1. unsupported 6-cation-layer (001) slab cleaved from ferroelectric o-ZrO2 (Pca21), polar axis: c, cell: 1×2 (53 Å²), adsorbates per cell: 2 OH⁻ on the positive face and 2 H⁺ on the negative, doping per cell: 1 Sn_Zr, dopant position: outermost cation layer of the positive face: r2SCAN on r2SCAN+rVV10 geometries (remark: not checked against measurements) solution energy (taking up rutile SnO2 and giving off monoclinic ZrO2) -0.060 eV per Sn
2. amorphous oxide with a metal composition of In:Ga:Zn = 2:1:3, O atom (neighbours In at 2.09 Å (which has 6 O), In at 2.13 Å (6 O), In at 2.28 Å (6 O), Zn at 2.32 Å (4 O)), quenched structure 6, no defects, broadening of 1 eV, energy axis shifted so the ZnO peak matches experiment: LAK with a full core hole on r2SCAN geometries (remark: such values missed their lab check; a learned potential made the glass) O K-edge absorption onset at a cross section of 0.25 Mb 531.35 eV, centroid energy of the O K-edge absorption spectrum between 528 and 548 eV 537.98 eV, E_peak (O K-edge XAS, peak 1 of 2) 533.2 eV, O K-edge absorption peak energy (2nd of 2 peaks) 537.9 eV
3. α-GaN, Cd_{Ga}–Ca_{Ga} complex, charge -1, spin 1/2, about Cs symmetry, nucleus: Ca with 4 N at 2.21 to 2.25 Å, part of the defect, 2.24 Å from the atom with the most spin: HSE06 (remark: the isotropic part lacks core polarization) ⁴³Ca hyperfine tensor eigenvalue of smallest absolute value -8.19 MHz, intermediate-magnitude principal value of the ⁴³Ca hyperfine tensor -8.30 MHz, ⁴³Ca hyperfine tensor eigenvalue of largest absolute value -25.0 MHz
4. zinc-blende GaP, Cl_{P}, total magnetic moment 0 μB for q = +2 and 1 μB for q = +1: DD-r2SCAN (remark: one charge is never the lowest (negative U)) (2+/+) level relative to the valence band maximum 1.66 eV, (2+/+) level's depth below the conduction band minimum 0.69 eV
5. BiSbTe3 (P2/m), Co_{Sb}, atomically ordered alloy: r2SCAN+rVV10 number of singly occupied orbitals in the -2 charge state 2, m_loc(Co), q = -2, PAW-sphere projection 1.85 Bohr magnetons
6. H-terminated Si(110) (apart from the reaction site), band of the rock of SiH2 bonded to C and Ge (mixed with the rock of CH3 bonded to Si; one mode per cell) at the reacting site after the step SiH3CH3(g) → SiH2CH3* + H* (at two bonded surface atoms (bare Ge and bare Ge)), 1.3 nm² per periodic cell: r2SCAN+rVV10 (remark: not checked against measurements; the product may have lower forms) per-cell infrared absorption intensity for light polarized normal to the surface 0.2 km/mol
7. adsorbate-free Ru(0001), band of the antisymmetric Ru-O stretch of O bonded to C and three Ru (mixed with the skeletal bend at Ru bonded to O and 9 Ru; 2 modes per cell) at the reacting site before the step OMe* → H2C=O* + H* (earlier: OMe is adsorbed alone), 1.0 nm² per periodic cell: rev-vdW-DF2 (remark: not checked against measurements) per-cell infrared absorption intensity for light polarized normal to the surface 0.1 km/mol
8. bare Rh(111), ordered monolayer of the alcohol C8H18O (R-OH → RO* + ½ H2, R = octyl), 4.6 molecules per nm², 2 per cell: rev-vdW-DF2 (remark: not checked against measurements) grafting energy per molecule from the vapour onto the ungrafted surface (favourable when negative) -0.89 eV, reaction energy per unit area relative to the uncoated surface and gas-phase molecules (negative = favorable) -4.1 eV/nm², work function Φ of the uncoated substrate 5.46 eV
9. aqueous reaction Si(NH2)2(OH)-NH2 + F⁻ + NH4⁺ (Si–N cleavage, silicon nitride cluster model), microsolvated by 3 additional H2O, c(preassociated etchant) = 1 mol/L, associative path: DLPNO-CCSD(T)/CBS//B3LYP-D4 plus ωB97M-V/SMD solvation (remark: this method missed its lab check; ωB97M-V's Si-N barriers are far below those from measured etch rates) Δ‡G at 25 °C (greatest increase from the reactants or any preceding local minimum) 33.8 kJ/mol, per-bond log10 TST rate (rate in s⁻¹) for 1 M preassociated etchant at T = 25 °C 6.9
10. aminated m-HfO2(001) (bridging NH2: 3.8 nm⁻², bridging OH: 3.8 nm⁻²), loss peak (mostly the O-H stretch of hydrogen-bonded OH bonded to two Hf) in the infrared difference spectrum (after less before, reacting groups only, field normal to the surface, 20 cm-1 line width) of the step N-H* + MoO2Cl2 → N-MoO2Cl* + HCl, 1.1 nm² per periodic cell: r2SCAN+rVV10 (remark: not checked against measurements; the product may have lower forms) IR intensity loss per cell (equivalent single line of the same peak height) 4.7 km/mol
11. zinc-blende ZnS, P_{S}, charge +3, C1 symmetry, local vibrational mode: the highest of 4 found about its light atoms, mainly a stretch of S-P: r2SCAN (remark: the defect has a further local mode, which wasn't calculated; the cell may be too small) fraction of the mode's kinetic energy localized on the defect's P atom 0.60, mode kinetic energy fraction on S at 2.17 Å from the defect's P 0.33, kinetic energy distribution (KED) fraction for one zinc atom 2.34 Å from the defect's phosphorus 0.04, angle between ⟨100⟩ and the displacement of the defect P atom 26 degrees
12. amorphous In-Zn oxide (In:Zn = 2:1), In atom (bonded to 6 O; 3.90 Å from the defect) at interstitial H (charge -1; as H on metal; nearest metals In at 1.8 Å, In at 2.1 Å, In at 2.4 Å, Zn at 3.0 Å and Zn at 3.1 Å): r2SCAN (remark: such values missed their lab check, which had only other elements; a learned potential made the glass; usually not the lowest form at this charge; the sign means little, as η is near 1) ¹¹⁵In quadrupolar coupling constant C_Q -188 MHz, electric field gradient asymmetry parameter 0.99
13. SiGe (F-43m) with Mg replacing 3.12% of the Si atoms (7.3×10²⁰ cm⁻³), atomically ordered alloy, neutral dopants on a regular lattice, r2SCAN cell of the dopant-free crystal, SOC off: HSE06 on r2SCAN geometries (remark: not checked against measurements; its carriers are neither clearly free nor bound; the valence band edge is ill-defined) computed average position of the spin-minority impurity-derived gap band with respect to the valence band top 0.34 eV, computed minority-spin in-gap impurity band minimum (energy above the VBM) 0.19 eV, computed upper edge of the minority-spin impurity band in the gap, measured from the valence band maximum 0.52 eV, minority-spin in-gap impurity band filling 0.0 %, weight of the minority-spin in-gap impurity states on the Mg site 4 %, in-gap IB weight on the NN atoms of Mg (minority spin, ↓) 37 %
14. the reaction Cu(hfac)(cod)* → Cu(cyclo[CCH2CH2CHCHCH2CH2CH])(hfac)* + H* on Al-terminated θ-CuAl2(001) precovered with 1.6 hfac per nm², 1.83 nm² cell, cod: 1,5-cyclooctadiene, hfac: hexafluoroacetylacetonate: rev-vdW-DF2 (remark: this method missed its lab check on clean surfaces' barriers; the barrier may be far too high, as the path may not begin at the reactant's lowest pose; the surface itself rearranges; the layer rearranges into a higher form than its reference, and a lower one may exist) apparent activation energy relative to the gas-phase reactant -0.85 eV
15. the reaction TiCpCl3* → TiCl3* + (Cp)* on Si-terminated C54-TiSi2(111) precovered with 3.3 (Cp) per nm², 1.82 nm² cell: harmonic transition-state theory on RPBE//rev-vdW-DF2 (remark: only an estimate, as no saddle converged; may be too fast, as any rise to the separated fragments isn't counted) decadic logarithm of the reactive sticking coefficient at 300 °C in the absence of blocking by the layer -35.0
16. Sb occupying Si sites at the coincidence-lattice interface of tetragonal MoSi2(110) against Ti-terminated TiN(111), solute replacing the most compressed Si atom, one per 0.71 nm², 4:9 surface-cell coincidence, 0.1° rotation, strain on TiN 0.9% and 0.6%: r2SCAN (remark: not checked against measurements; an idealized interface, with no sites tried inside the TiN) impurity segregation energy with respect to a substitutional lattice site in bulk MoSi2 (negative if bound) 0.23 eV
17. MgO (Fm-3m), B_{Mg}–B_{Mg} complex, charge -1, spin 1/2, about C2v symmetry, nucleus: Mg with 6 O at 1.91 to 2.14 Å, 4.4 Å from the atom with the most spin, mean of 2 alike: r2SCAN on HSE06 geometries (remark: the isotropic part lacks core polarization) A_iso(²⁵Mg) -5.56 MHz, anisotropic ²⁵Mg hyperfine coupling constant b (A∥ = a + 2b) -0.43 MHz
18. the reaction SiH3N(CH3)2* → N(CH3)2* + SiH3* on Si-terminated NiSi2(111) precovered with 3.5 N(CH3)2 per nm², 1.15 nm² cell: RPBE//rev-vdW-DF2 (remark: the layer rearranges into a higher form than its reference, and a lower one may exist; it binds differently on the clean surface; the clean surface's value is doubtful) transition-state destabilization relative to the clean surface, both energies referenced to the gas (positive = less stable) 2.57 eV
19. HfZrO4 (P-1), interstitial Ta, an ordered alloy: HSE06 nearest-neighbor Ta-O distance (charge state -1) 2.07 Å
20. rutile GeO2 (P42/mnm), N_{O}–F_{O} complex, charge 0, C2v symmetry, local vibrational mode: the 2nd highest of 2: r2SCAN (remark: may lie within the host's longitudinal optical band) fraction of the mode's kinetic energy localized on the defect's N atom 0.80, higher of the kinetic energy distribution (KED) fractions for the 2 germanium atoms 1.80 Å from the defect's nitrogen 0.03, lesser of the fractional contributions to the mode kinetic energy from the 2 Ge neighbours 1.80 Å away from the N of the defect 0.03, angle between the c axis and the displacement of the defect N atom 0 degrees
21. Si-Si scission by OH⁻(aq) (Si model cluster: Si(SiH3)(OH)2-SiH3), 6 extra explicit H2O, [etchant] = 1 M, associative pathway: ωB97M-V/SMD//B3LYP-D4 (remark: this method missed its lab check) Δ‡G at 25 °C (greatest increase from the reactants or any preceding local minimum) 53.3 kJ/mol, log10 of the Eyring rate constant per bond (s⁻¹) at 25 °C and 1 M etchant 3.5, log_10 of the per-bond second-order Eyring rate constant (M⁻¹ s⁻¹) at 25 °C in the dilute limit 7.8
22. the aqueous cleavage of the Si-F bond of Si(SiH3)3-F (a cluster model of silicon after a halogen's etch) by water, 4 further explicit waters, in pure water, associative path: ωB97M-V/C-PCM//B3LYP-D4 (remark: this method missed its lab check; no saddle was found, so a constrained structure stands in for it) first transition-state free energy referenced to the reactants at infinite separation (silicon–oxygen bond formation, 25 °C) 53.4 kJ/mol
23. the reaction CCHCH2CHCCHCHC* + O* → CCHCHCHCCHCHC* + OH* on Pt(111): rev-vdW-DF2 (remark: this method missed its lab check) reaction barrier referenced to the separately adsorbed reactants 1.53 eV
24. amorphous gallium zinc oxide with an atomic Ga:Zn ratio of 2:1, Zn atom (bonded to 4 O at 1.90 to 2.14 Å), sample 5, generated by quenching, no defect introduced: r2SCAN with semicore states (remark: such values missed their lab check; a learned potential made the glass) ⁶⁷Zn quadrupole coupling constant (C_Q) 29.9 MHz
25. Pb-doped 3C-SiC (F-43m) with 3.12% of the C sites substituted (1.5×10²¹ cm⁻³), periodically repeated neutral dopants, lattice constants fixed at the undoped r2SCAN values, no SOC: HSE06 on r2SCAN geometries (remark: not checked against measurements; the valence band edge is ill-defined) energy shift upon doping of the lowest component of the split valence band maximum -0.324 eV, VBM spectral weight (lowest split component) 75 %, valence band edge shift due to doping (second split component from the bottom) 1.286 eV, weight of the second-lowest split VBM level in the spectral function 20 %
26. amorphous Sc2O3, one triplet O2 molecule, at one cell's lowest site, centred 2.32 Å from the nearest atom of the undisturbed glass, closest contact O to Sc 2.38 Å, at rest: r2SCAN+rVV10 (remark: a learned potential made the glass; the search can miss sites where the gas takes an electron or reacts; the gas is partly an ion, which semilocal DFT favours; some of the gas's spin passes to the glass) total Bader charge of the molecule -0.40 e, integrated spin density on the molecule divided by the free-molecule value 0.79, bond length of the molecule 1.265 Å, maximum host-atom displacement 0.16 Å, strain energy stored in the glass 0.25 eV
27. gas-phase dissociation Ge(dmae)2 → Ge(dmae) + dmae, dmae: 2-dimethylaminoethoxo: r2SCAN-D4//ωB97X-D3(BJ) (remark: not checked against measurements) dissociation energy at 0 K 3.73 eV
28. gas-phase protolysis TaH(NH2)2Cp2 + NH3 → Ta(NH2)3Cp2 + H2: transition-state theory with Eckart tunneling on PBE0-D3(BJ)//ωB97X-D3(BJ) (remark: the same calculation in ωB97M-V missed its lab check on rates) log₁₀ of the rate coefficient in cm³ molecule⁻¹ s⁻¹ at 100 °C in the high-pressure limit -25.6, log₁₀ of the rate coefficient in cm³ molecule⁻¹ s⁻¹ at 200 °C in the high-pressure limit -23.0, log₁₀ of the rate coefficient in cm³ molecule⁻¹ s⁻¹ at 300 °C in the high-pressure limit -21.3, log₁₀ of the rate coefficient in cm³ molecule⁻¹ s⁻¹ at 400 °C in the high-pressure limit -20.1
29. clean TiN(100) slab, Cl atom (bonded to Ti of the surface; one of 2 alike) of reacted SOCl2 (split into OS (on Ti) and 2 × Cl (on Ti)), surface coverage 0.86 nm⁻²: PBEsol ΔSCF on r2SCAN+rVV10 geometries (remark: not checked against measurements; other products may be lower) Cl 2p3/2 binding energy shift relative to Cl bonded to S in gas-phase SOCl2 (work function of the adsorbate-free surface added) -5.71 eV
30. product-complex minimum on the gas-phase potential energy surface for the protolysis Al(CH3)2Cl + HBr → Al(CH3)2Br + HCl, spin multiplicity 1: ωB97M-V//ωB97X-D3(BJ) (remark: not checked against measurements) enthalpy minus the summed enthalpies of the isolated reactants, all at 298 K -27.2 kJ/mol
31. β-Si3N4(0001) surface with 6.0 NH2/nm² and 6.0 NH/nm², reaction N-H* + MnCp2 → N-Mn(C5H5)* + CpH (first ligand exchange), in-plane supercell area 1.50 nm²: transition-state theory on HSE06-D3(BJ)//r2SCAN+rVV10 (remark: r2SCAN+rVV10 missed its lab check on barriers) lg(k/s⁻¹), adsorbed state → TS, at 100 °C -3.6, lg(k/s⁻¹), adsorbed state → TS, at 200 °C -0.1, lg(k/s⁻¹), adsorbed state → TS, at 300 °C 2.1, lg(k/s⁻¹), adsorbed state → TS, at 400 °C 3.7
32. amorphous In-Zn oxide (In:Zn = 1:2), O atom (neighbours In at 2.10 Å (which has 6 O), In at 2.16 Å (5 O), In at 2.17 Å (6 O); 3.9 Å from the defect) at an O vacancy holding one H (charge -1; as H on metal; the missing O was bonded to 1 In and 3 Zn; nearest metals Zn at 1.9 Å, Zn at 2.1 Å, In at 2.3 Å, Zn at 2.4 Å and Zn at 2.8 Å): r2SCAN (remark: not checked against measurements; a learned potential made the glass; it may ionize in a larger cell; metals trap two of the electrons, and in HSE06 such forms are almost never as stable as charge +1; without the cell's charged background, about 0.2 eV higher per unit of positive charge; with the core hole its sign may differ) initial-state O 1s core-level shift (CLS) from the mean O binding energy in the defect-free film -0.50 eV, initial-state O 1s core-level binding energy shift relative to the same atom in the defect-free structure -0.41 eV